We ran HSE06 on a Ge dangling bond (backed by three Si) with added F near the interface of SiO2 on relaxed Si0.75Ge0.25(001) (0.6 Å into the Si0.75Ge0.25 from interface 2) (remark: one site in one model; shallow levels aren't counted; a lower structure may be missing) and found that its charge state stable throughout the band gap of Si0.75Ge0.25 is 0.00 e.

When Sb on Si's site near the interface of pseudomorphic Si0.75Ge0.25 on Si(001) (2.0 Å into the Si from interface 1, at a site bonded to 4 Si) is calculated with TASK (remark: one site in one model; shallow levels aren't counted), the charge state stable throughout the band gap of Si0.75Ge0.25 is 1 e.